DFT results

Crystal; System; Functional; Remark; Result
amorphous ternary oxide containing indium and gallium in a mole ratio of 1 to 1; "O atom (bonded to 2 In and 1 Ga; 3.47 Å from the defect) at interstitial H (charge +1; as a hydroxyl; nearest metals In at 2.5 Å, Ga at 2.5 Å, Ga at 2.7 Å, Ga at 3.1 Å and Ga at 3.1 Å)"; LAK on r²SCAN geometries; "such values missed their lab check; a learned potential made the glass; includes a lasting rearrangement of the glass"; quadrupole coupling C_Q of ¹⁷O 4.54 MHz
amorphous ternary oxide containing gallium and zinc in a mole ratio of 1 to 5; "O atom (bonded to 1 Ga and 3 Zn; 3.31 Å from the defect) at an O vacancy (charge +2; the missing O was bonded to 1 Ga and 3 Zn; nearest metals Zn at 2.2 Å, Zn at 2.4 Å, Zn at 2.8 Å, Ga at 2.9 Å and Ga at 3.1 Å)"; LAK on r²SCAN geometries; "such values missed their lab check; a learned potential made the glass; includes a lasting rearrangement of the glass"; quadrupole coupling C_Q of ¹⁷O 3.84 MHz
amorphous ternary oxide containing indium and gallium in a mole ratio of 1 to 5; "O atom (bonded to 3 Ga; 3.98 Å from the defect) at interstitial H (charge -1; as a hydroxyl; nearest metals Ga at 2.4 Å, Ga at 2.5 Å, In at 2.6 Å, Ga at 3.0 Å and Ga at 3.1 Å)"; LAK on r²SCAN geometries; "such values missed their lab check; a learned potential made the glass; metals trap two of the electrons, and in HSE06 such forms are almost never as stable as charge +1"; quadrupole coupling C_Q of ¹⁷O 5.28 MHz
a-InGaZnO (In:Ga:Zn = 1:4:1); "O atom (bonded to 3 Ga; 3.39 Å from the defect) at an O vacancy holding two H (charge 0; as two H on metals; the missing O was bonded to 2 Ga and 1 Zn; nearest metals Ga at 1.8 Å, Ga at 2.4 Å, Zn at 2.6 Å, Ga at 3.0 Å and Ga at 3.6 Å)"; r2SCAN meta-GGA; "such values missed their lab check; a learned potential made the glass; includes a lasting rearrangement of the glass"; "quadrupole coupling C_Q of ¹⁷O 5.79 MHz; field-gradient asymmetry η 0.29"
amorphous In-Zn oxide (In:Zn = 1:3); "O atom (bonded to 1 In and 3 Zn; 3.21 Å from the defect) at an O vacancy holding one H (charge -1; as H on metal; the missing O was bonded to 1 In and 3 Zn; nearest metals Zn at 1.9 Å, Zn at 2.1 Å, Zn at 2.1 Å, In at 2.2 Å and Zn at 3.1 Å)"; r2SCAN meta-GGA; "such values missed their lab check; a learned potential made the glass; it may ionize in a larger cell; metals trap two of the electrons, and in HSE06 such forms are almost never as stable as charge +1"; "quadrupole coupling C_Q of ¹⁷O 3.00 MHz; field-gradient asymmetry η 0.44"
amorphous ternary oxide containing gallium and zinc in a mole ratio of 5 to 1; "O atom (bonded to 2 Ga and 1 Zn; 2.63 Å from the defect) at an O vacancy holding two H (charge 0; as two H on metals; the missing O was bonded to 3 Ga; nearest metals Ga at 1.7 Å, Ga at 1.9 Å, Ga at 2.1 Å, Zn at 2.9 Å and Ga at 3.0 Å)"; HSE06 on r²SCAN geometries; "such values missed their lab check; a learned potential made the glass"; quadrupole coupling C_Q of ¹⁷O 5.76 MHz
amorphous-phase Ga2O3; "O atom (bonded to 3 Ga; 3.02 Å from the defect) at interstitial H (charge -1; as H on metal; nearest metals Ga at 1.5 Å, Ga at 2.4 Å, Ga at 3.1 Å, Ga at 3.2 Å and Ga at 3.3 Å)"; HSE06 on r²SCAN geometries; "such values missed their lab check; a learned potential made the glass; usually not the lowest form at this charge"; quadrupole coupling C_Q of ¹⁷O 5.26 MHz
amorphous ternary oxide containing indium and zinc in a mole ratio of 1 to 5; O atom (bonded to 3 In and 1 Zn at 1.94 to 2.55 Å), defect-free, quenched sample 3; r²SCAN with semicore states; "such values missed their lab check; a learned potential made the glass"; quadrupole coupling C_Q of ¹⁷O 3.17 MHz